| Formula | Method | Partial charge on the product's chromium atom (Hirshfeld scheme) [e] |
|---|---|---|
| vapor-phase CH3OH addition to CrO2Cl2 producing CrO(CH3O)(OH)Cl2 | ωB97X-D3(BJ) | 0.71 |